First-principles data

ordered Ga0.5Al0.5P0.625As0.375 (Pmm2, no. 25), neutral As self-interstitial, cell size N_atoms = 32 | hybrid DFT (HSE06) (remark: doubtful: the cell, or its vacuum, may be too small for this result) | calculated energy gap between occupied and unoccupied states 0.000 eV
In3Ga4As2Sb5 (P1, no. 1) | hybrid DFT (HSE06) | calculated energy gap between occupied and unoccupied states 0.158 eV
ordered Cd0.2Hg0.8S0.2Se0.8 (F222, no. 22) | r2SCAN+SOC | calculated energy gap between occupied and unoccupied states 0.000 eV
ordered Ga0.5Al2.5N2P (P3m1, no. 156) | DFT (PBEsol) | calculated energy gap between occupied and unoccupied states 0.000 eV
Ba2CrO3F (P4/nmm), neutral Ba vacancy (next to 5 F and 4 O), 28-atom cell | DFT (PBEsol) | calculated energy gap between occupied and unoccupied states 0.000 eV
HfS3 (P21/m), I substituting for S (site 3 of 3), 1 in 24 | HSE06+D3(BJ) | calculated energy gap between occupied and unoccupied states 0.000 eV
MgAl2GeO6 (C2/c, no. 15), Au atom occupying a Mg lattice site, on 1 of 4 sublattice sites | DD-r2SCANH | calculated energy gap between occupied and unoccupied states 4.099 eV | M_tot per cell 1 μ_B | largest local magnetic moment (spin contribution) 0.578 μ_B
InAl5As5Sb (Cm, no. 8), neutral As vacancy (site 1 of 5), cell size N_atoms = 36 | WC | calculated energy gap between occupied and unoccupied states 0.000 eV
ZrSn4S4Se6 (P3m1, no. 156), Sb atom occupying a Se lattice site (site 4 of 6), on 1 of 18 sublattice sites | TM (remark: doubtful: the moment doesn't fit the electron count, so bands are partly filled on this k-mesh) | calculated energy gap between occupied and unoccupied states 0.000 eV
strontium calcium germanide (SrCaGe) (P31m, no. 157), Ta atom occupying a Sr lattice site, on 1 of 9 sublattice sites | hybrid DFT (HSE06) | calculated energy gap between occupied and unoccupied states 0.149 eV | M_tot per cell 1 μ_B | largest local magnetic moment (spin contribution) 0.117 μ_B
ordered Sn0.8Ge0.2S0.9Se0.1 (P1, no. 1) | DFT (LDA) | calculated energy gap between occupied and unoccupied states 0.051 eV
InGa4As5 (I-4m2) | DFT (PBEsol) (remark: doubtful: it relaxed to a cell whose proportions differ from the given one's by over 8%) | calculated energy gap between occupied and unoccupied states 0.136 eV